With CCSD(T)//ωB97X-D3(BJ), we obtain for the gas-phase reaction Co(CH<sub>2</sub>CHCH<sub>2</sub>)(CO)<sub>3</sub> + H<sub>2</sub>O<sub>2</sub> → Co(OOH)(CO)<sub>3</sub> + CH<sub>3</sub>CHCH<sub>2</sub> (remark: the same calculation in ωB97M-V missed its lab check on transition metals' reaction enthalpies; a large T1 diagnostic) a ΔH of reaction at 298 K of 80.1 kJ/mol. With LC-ωPBE-D3(BJ)/SMD//B3LYP-D4, we obtain for the H<sub>3</sub>PO<sub>4</sub>-promoted aqueous-phase hydrolysis of the Si-N linkage in the Si(NH<sub>2</sub>)<sub>3</sub>-NHBH<sub>2</sub> cluster representing SiBN (3 further explicit waters, etchant at 1 mol/L, associative path) (remark: this method missed its lab check; the change with temperature is unreliable; probably overstates the barrier, as another protonated group would leave first; ωB97M-V's Si-N barriers are far below those from measured etch rates) a log10 of the per-bond transition state theory rate in s⁻¹ at 80 °C in 1 M etchant of -1.6 and a log10 of the per-bond transition state theory rate in s⁻¹ at 160 °C in 1 M etchant of 1.1. With LAK on r2SCAN geometries, we obtain for a Ga atom (bonded to 4 O at 1.83 to 1.89 Å) in amorphous In-Ga-Zn oxide (In:Ga:Zn = 2:3:1) (defect-free, quenched sample 4) (remark: such values missed their lab check; a learned potential made the glass) a C_Q(⁷¹Ga) of 11.7 MHz. Calculations on gaseous RuF3 (name: ruthenium trifluoride) with binary-encounter-Bethe (BEB) theory on G0W0 levels//ωB97X-D3(BJ) (remark: not checked against measurements) yield a 100 eV total electron ionisation (EI) cross-section of 8.68 Å², a 200 eV total electron ionisation (EI) cross-section of 7.85 Å², a 500 eV total electron ionisation (EI) cross-section of 5.14 Å² and a 1000 eV total electron ionisation (EI) cross-section of 3.26 Å². With DFT-PBEsol, we obtain for polar orthorhombic (Pca21) HfO2 with Ca on 3.12% of the cation sites and Ta on 6.25% of the cation sites (stress-free, one quasi-random Hf29Ta2CaO64 cell, uniform polarization reversal with the polar and spacer layers swapping roles) (remark: not checked against measurements) an energy of the switched state referenced to the as-built state, dopants staying on the same sites of -0.1 meV per formula unit and a half the switched polarization along c of 54.4 μC cm⁻². Calculations on In at the P site near the interface of pseudomorphic In<sub>0.5</sub>Ga<sub>0.5</sub>As on an InP(001) substrate (5.2 Å into the InP from interface 1, at a site bonded to 4 In, Fermi level at the VBM of In0.5Ga0.5As, against tetragonal In and black P) with HISS (remark: one site in one model; a hybrid's energy for a metal is a doubtful reference; not checked against measurements) yield a defect formation energy in charge state +1 of 2.80 eV, a defect formation energy in charge state 0 of 3.05 eV, a defect formation energy in charge state -1 of 3.65 eV and a defect formation energy in charge state -2 of 4.68 eV. With r2SCAN+rVV10//rev-vdW-DF2, we obtain for CH<sub>3</sub>OH* → CH<sub>3</sub>* + OH* on ruthenium(10-15) with a preadsorbed chd layer of 1.2 molecules per nm² (1.69 nm² cell, chd: 1,3-cyclohexadiene) (remark: the same calculation in rev-vdW-DF2 missed its lab check on clean surfaces' barriers; the clean surface was searched harder than the layer; the clean surface's cell may differ in width) a TS energy shift, covered minus clean surface, gas-referenced of 0.55 eV. Calculations on the reaction CHCCH2O* → CHCCHO* + H* on Co(0001) with optB88-vdW//rev-vdW-DF2 (remark: not checked against measurements) yield a reaction energy relative to isolated adsorbed species, without coadsorbate interactions of -0.08 eV. With harmonic transition-state theory on optB88-vdW//rev-vdW-DF2, we obtain for the step RuF5* + Al* → RuF4* + AlF* on Al-terminated RuAl(100) at a pre-existing Al coverage of 14.9 per nm² (cell cross-section 1.07 nm^2) (remark: the same calculation in rev-vdW-DF2 missed its lab check on clean surfaces' barriers; the surface itself rearranges; it may split as it lands; the layer is metastable; the barrier may be too low, as DFT didn't follow the whole path; may be too fast, as any rise to the separated fragments isn't counted; further bonds break past the saddle) a log₁₀(k<sub>1</sub>/s⁻¹), forward step, per site with θ = 1 for each adsorbed reactant, T = 200 °C of 9.8, a log₁₀(k<sub>1</sub>/s⁻¹), forward step, per site with θ = 1 for each adsorbed reactant, T = 300 °C of 10.5 and a log₁₀(k<sub>1</sub>/s⁻¹), forward step, per site with θ = 1 for each adsorbed reactant, T = 400 °C of 10.9. With DD-PBE0 + transition-state theory with r2SCAN prefactors, we obtain for oxygen vacancy (V_O) in amorphous indium gallium zinc oxide with In:Ga:Zn = 2:1:2 (161-atom sample no. 1) (remark: a learned potential made the glass; not checked against measurements; corrected for the glass's own relaxation) an activation energy E<sub>a</sub> for diffusion of the defect with charge +2 between 100 and 400 °C of 1.57 eV and a log10 of the pre-exponential factor of the diffusion coefficient in cm²/s, q = +2, from 100 to 400 °C of 0.1. Calculations on the gas-phase ligand-exchange reaction Ti(CH<sub>3</sub>)Br<sub>3</sub> + Al(CH<sub>3</sub>)<sub>3</sub> → Ti(CH<sub>3</sub>)<sub>2</sub>Br<sub>2</sub> + Al(CH<sub>3</sub>)<sub>2</sub>Br with ωB97X-D3(BJ) yield a length of the first reactant's titanium–bromine bond undergoing reaction of 2.32 Å, a first-reactant Mayer bond order for the Ti–Br bond that undergoes reaction of 1.17, a Hirshfeld partial charge on the Ti atom of the first reactant of 0.37 e, a bond distance d(Al–C) (reactant 2, reacting bond) of 1.96 Å, a Mayer's bond order for the reacting aluminum-carbon bond in the second-listed reactant of 1.05 and a Hirshfeld charge at the Al center of the second reactant of 0.59 e. With DFT-HSE06, we obtain for interstitial O near the interface of Al2O3 on cation-terminated In0.5Ga0.5As(001) (6.0 Å into the In0.5Ga0.5As from interface 2, the lower cation-terminated (001) face of In0.5Ga0.5As against Al2O3, bonded to 1 As + 1 Ga + 1 In at charge +2, bonded to 2 Ga + 2 In at charge -2) (remark: one site in one model; a metastable level; its depth differs with its charge; this method missed its lab check) a thermodynamic charge transition level ε(+2/+1) referenced to the In<sub>0.5</sub>Ga<sub>0.5</sub>As valence band maximum of 0.27 eV, a (+2/+1) charge transition level below the CBM of In<sub>0.5</sub>Ga<sub>0.5</sub>As of 0.25 eV, a (+2/+1) charge transition level above the a-Al<sub>2</sub>O<sub>3</sub> VBM of 2.17 eV and a CTL (+2/+1) depth below the a-Al<sub>2</sub>O<sub>3</sub> CBM of 3.27 eV. With PBE0-D4//rev-vdW-DF2, we obtain for solid Ti(C18H15As)2Cl4 (C18H15As has SMILES c1ccc([As](c2ccccc2)c2ccccc2)cc1) (molecular crystal, space group P-1, 1 formula unit per primitive cell, an ordered model of a disordered crystal) (remark: the same calculation in rev-vdW-DF2 missed its lab check on differences between like compounds; melting and decomposition are ignored; this method overstates metal-organics' vapor pressures, on average over tenfold; a very soft mode may overstate the entropy and pressure) a log10 vapour pressure (Pa) at 25 °C of -17.9, a log10 vapour pressure (Pa) at 300 °C of 1.7, a log10 vapour pressure (Pa) at 350 °C of 3.4, a log10 vapour pressure (Pa) at 400 °C of 4.8 and a temperature for a sublimation pressure of 1 Torr of 584 K. Calculations on the bond-cleaving attack of HF, accompanied by H<sub>3</sub>PO<sub>4</sub>, on the Si–N bond of the Si3N4 cluster model Si(NH<sub>2</sub>)<sub>2</sub>(OH)-N(SiH<sub>3</sub>)<sub>2</sub> in water (3 further explicit waters, etchant at 1 mol/L, its parts already together, associative path) with ωB97M-V/SMD//B3LYP-D4 (remark: this method missed its lab check) yield a ΔE<sub>elec</sub> of the reactant complex vs. separated reactants of -73.2 kJ/mol, an electronic energy of the Si–O bond-forming first transition state with respect to the separated reactants of -79.8 kJ/mol, an electronic energy of intermediate 1 (adduct) referenced to the infinitely separated reactants of -98.3 kJ/mol, an electronic energy change from the isolated reactants to transition state 2 (2 transfers of hydrogen) of -68.1 kJ/mol, an electronic energy of the adduct intermediate IM2 with respect to the separated reactants of -138.4 kJ/mol and an electronic energy of the third transition state relative to the separated reactants (Si-F forms and 2 H transfers) of -105.3 kJ/mol. With DFT-HSE06, we obtain for silver on the indium site (Ag<sub>In</sub>) in bixbyite In<sub>2</sub>O<sub>3</sub> (Ia-3) (in its lowest form at each charge) (remark: not checked against measurements) a lowest principal value of the force dipole tensor at defect charge q = 0 (positive when it dilates the crystal) of -4.3 eV, a P<sub>2</sub> (q = 0), elastic dipole tensor eigenvalue with P<sub>1</sub> ≤ P<sub>2</sub> ≤ P<sub>3</sub> (positive for expansion) of 2.0 eV and a largest eigenvalue of the defect force-dipole tensor at charge 0 (positive when the defect expands the lattice) of 5.5 eV. Calculations on a Zn atom (bonded to 4 O; 3.48 Å from the defect) at interstitial H (charge -1; as H on metal; nearest metals In at 1.8 Å, Ga at 2.2 Å, Zn at 2.6 Å, Zn at 2.7 Å and Ga at 2.9 Å) in amorphous In-Ga-Zn oxide (In:Ga:Zn = 5:1:6) with DFT-r2SCAN (remark: not checked against measurements; a learned potential made the glass; usually not the lowest form at this charge; without the cell's charged background, about 0.2 eV higher per unit of positive charge; with the core hole its sign may differ) yield a Zn 1s BE shift (initial state only) vs. mean Zn BE of the defect-free film of 0.91 eV and a defect-induced initial-state shift in the Zn 1s binding energy of the same atom of 0.01 eV. Calculations on an In atom (bonded to 7 O; 3.80 Å from the defect) at interstitial H (charge -1; as H on metal; nearest metals Zn at 1.8 Å, In at 1.8 Å, Zn at 3.2 Å, Ga at 3.4 Å and Ga at 3.7 Å) in amorphous mixed oxide of indium, gallium and zinc in the atomic proportions 4:1:1 with HSE06 on r2SCAN geometries (remark: such values missed their lab check, which had only other elements; a learned potential made the glass; usually not the lowest form at this charge; includes a lasting rearrangement of the glass) yield a C_Q (e²qQ/h) of ¹¹⁵In of -254 MHz. Calculations on a surface O atom (bonded to Si, and to Sb of the adsorbate; 0.4 Å below the adsorbate-free surface's top heavy atom) beside the adsorbed product of the step O-H* + SbCl3 → O-SbCl2* + HCl on (101) face of alpha-cristobalite SiO<sub>2</sub> carrying 4.9 hydroxyls per square nanometre as single silanols (coverage 0.61 per nm²) with HSE06 ΔSCF on r2SCAN+rVV10 geometries (remark: its lab check passed, but had no case like this; the product may have lower forms; less sure, as electrons probably drifted into a level that the hole pulls down) yield a binding energy E<sub>b</sub> of the oxygen 1s level with respect to the vacuum level of the surface without adsorbates (calibrated to one measured line) of 537.03 eV and a ΔBE(O 1s) vs. the substrate peak of -0.93 eV. With PBEsol on HSE06 geometries, we obtain for the hafnium–vacancy complex (Hf<sub>Y</sub>–Va<sub>Y</sub>) in cubic Y<sub>2</sub>O<sub>3</sub> (Ia-3) (charge -1, spin 1/2, on the Y site with 6 O at a mean 2.28 Å and the Y site with 6 O at a mean 2.28 Å, about C1 symmetry, nucleus: Y with 6 O at 2.21 to 2.37 Å, 2.28 Å from the atom with the most spin) (remark: this charge is never the stable one; the isotropic part lacks core polarization) an A<sub>iso</sub>(⁸⁹Y) of 6.40 MHz and an A<sub>dip</sub>(⁸⁹Y) (A∥ = A<sub>iso</sub> + 2A_dip) of -0.17 MHz. With HSE06 ΔSCF on r2SCAN geometries, we obtain for an O atom (neighbours Ga at 1.96 Å (which has 4 O), In at 2.09 Å (5 O), In at 2.17 Å (5 O), Zn at 2.25 Å (5 O); 1.8 Å from the defect) at an O vacancy (charge +2; the missing O was bonded to 2 In and 1 Ga; nearest metals In at 2.0 Å, Ga at 2.1 Å, Ga at 2.5 Å, In at 2.7 Å and Ga at 3.3 Å) in amorphous phase of InGaZnO<sub>4</sub> (3 K/ps quench) (remark: not checked against measurements; a learned potential made the glass; without the cell's charged background, about 0.2 eV higher per unit of positive charge) an O 1s chemical shift in binding energy, referenced to the average of all O sites in the defect-free film of 0.48 eV. With r2SCAN+rVV10, we obtain for the band of the umbrella of CH3 bonded to Si (3 modes per cell) at the reacting site after the step SiMe3Cl → SiMe3* + Cl* on pristine α-Al<sub>2</sub>O<sub>3</sub>(0001) (1.4 nm² cell) (remark: such values missed their lab check in r2SCAN+rVV10; other bonds also changed, which the equation doesn't show; the product may have lower forms) a ν̃_harm of the band's lowest-wavenumber component of 1253 cm⁻¹, a position of the band's highest-lying mode in the harmonic approximation of 1280 cm⁻¹, a harmonic frequency (E ⊥ surface) of 1271 cm⁻¹ and an ω<sub>harm</sub> (E ∥ surface) of 1260 cm⁻¹. Calculations on the reaction W-O + HCl → W-Cl + H-O of one molecule with one W-O bond in amorphous phase of WO<sub>3</sub> (at one 1.7 Å bond picked for a low transition state, with the attacked W bonded to 5 O, and the leaving O to 1 W, with the molecule beside it, before it reacts) with r2SCAN+rVV10 (remark: a learned potential made the glass; its cells are open ones, with large voids) yield a q<sub>Bader</sub>(attacked W) of 2.98 e, a Bader charge on the leaving O atom of -0.80 e, a Bader charge of the molecule-derived Cl of -0.25 e and a QTAIM charge of the transferred H atom of 0.31 e. With PBEsol ΔSCF on r2SCAN geometries, we obtain for the sulfur–vacancy complex (S<sub>C</sub>–Va<sub>Si</sub>) in 4H-SiC (4H polytype, charge -2, on the Si site with 4 C at 1.88 to 1.89 Å and the C site with 4 Si at 1.88 to 1.90 Å, atom: C with 3 Si at 1.78 Å, 2.1 Å from the defect) (remark: such values missed their lab check) a C 1s BE shift referenced to the same crystallographic site in the pristine host of -2.46 eV and a C 1s BE shift referenced to the mean over C sites in the pristine host of -2.49 eV. Calculations on tetragonal HfO<sub>2</sub> in P42/nmc with Al at 6.25% and Gd at 6.25% of the cation sites and O vacancies at 3.12% of the O sites for charge neutrality (stress-free, one quasi-random Hf28Al2Gd2O62 cell) with DFT (LDA) (remark: not checked against measurements; the tetragonal cell is distorted, and is tetragonal only on average; 4f levels left out) yield a theoretical electronic band gap (counting any defect levels) of 4.21 eV. With r2SCAN+rVV10 on rev-vdW-DF2 geometries, we obtain for an ordered monolayer of the phosphonic acid C11H26NO3P (R-PO(OH)2 → RPO3H* + ½ H2, R = 11-aminoundecyl) on clean Au(111) (3.43 molecules per nm², 1 per cell) (remark: not checked against measurements; without the herringbone reconstruction) a monolayer formation energy per molecule from the uncoated substrate and the vapor (negative values favorable) of -1.49 eV and a work function of the bare surface of 5.26 eV. Calculations on clean InAs(110) with adsorbed CO (coverage 0.64 per nm², intact) with r2SCAN+rVV10 yield an adsorbate charge state from Bader charge analysis (net charge, electron gain negative) of -0.01 e and a VL shift upon adsorption of -0.14 eV. With HSE06 on r2SCAN geometries, we obtain for an O atom (bonded to 1 Ga and 3 Zn; 3.21 Å from the defect) at an O vacancy with one H 2.6 Å away (charge -1; as H on metal; the missing O was bonded to 1 Ga and 2 Zn; the metals nearest to the vacant site are Zn at 1.4 Å, Zn at 1.5 Å, Zn at 1.8 Å, Ga at 2.5 Å and Zn at 2.9 Å) in amorphous Ga-Zn oxide (Ga:Zn = 1:5) (remark: such values missed their lab check; a learned potential made the glass; it may ionize in a larger cell; metals trap two of the electrons, and in HSE06 such forms are almost never as stable as charge +1) a C_Q (e²qQ/h) of ¹⁷O of -4.24 MHz. With DFT-r2SCAN, we obtain for an extra Al atom in amorphous GeSe (charge +1, mean over cells) (remark: not checked against measurements; a learned potential made the glass; a lower path may be missing) an E<sub>m</sub> (10 Å, from lowest-energy site) of 1.88 eV. Calculations on a Zn atom (bonded to 3 O; to 4 O without the defect; 3.34 Å from the defect) at an O vacancy holding one H (charge +1; as H on metal; the missing O was bonded to 1 Ga and 3 Zn; nearest metals Zn at 1.7 Å, Zn at 2.3 Å, Zn at 2.5 Å, Zn at 2.6 Å and Ga at 3.3 Å) in a-Ga-Zn-O (cation ratio Ga:Zn = 1:2) with DFT-r2SCAN (remark: not checked against measurements; a learned potential made the glass; includes a lasting rearrangement of the glass; without the cell's charged background, about 0.2 eV higher per unit of positive charge; with the core hole its sign may differ) yield a Zn 1s BE shift (initial state only) vs. mean Zn BE of the defect-free film of 0.25 eV and a defect-induced initial-state shift in the Zn 1s binding energy of the same atom of 0.79 eV. Calculations on the surface reaction HCHO(ads) → HCO(ads) + H(ads) on Cp-covered Ir(111) (1.9 Cp nm⁻²) (1.61 nm² cell) with rev-vdW-DF2 (remark: this method missed its lab check on clean surfaces' barriers; the layer has a lower arrangement that the search missed; the saddle is mainly another motion than the bond's breaking; the clean surface's cell may differ in width; the clean surface's value is doubtful) yield a TS energy shift, covered minus clean surface, gas-referenced of 0.01 eV. Calculations on tellurium at a substitutional site (Te<sub>C</sub>) in C (Fd-3m) (charge +1, 1 unpaired electron, no free-carrier scattering, 1e20 defects/cm³) with HSE06 (partly with r2SCAN force constants) + T-matrix and Boltzmann transport (remark: the same calculation in r2SCAN missed its lab check on dopants that give free carriers; leaves out scattering by the defect's spin or reorientation; from a small supercell, whose images affect the defect strongly) yield a lattice thermal conductivity suppression (1 − κ<sub>L</sub>/κ<sub>L</sub>,0) at 300 K of 87 % and an excess thermal resistivity at 300 K of 2.6 m K/kW. With DFT-r2SCAN, we obtain for the magnesium–phosphorus complex (Mg<sub>In</sub>–P<sub>In</sub>) in zinc-blende InP (F-43m) (charge -1, C1 symmetry, atom: the defect's Mg, with 4 P as neighbours) (remark: further local modes may be missing) a largest eigenvalue of the on-site force-constant matrix (all other atoms held fixed) of 7.19 eV/Å², a self-force constant along the middle principal axis with the rest of the lattice frozen of 6.17 eV/Å² and a self-force constant along the softest principal axis with the rest of the lattice frozen of 4.95 eV/Å².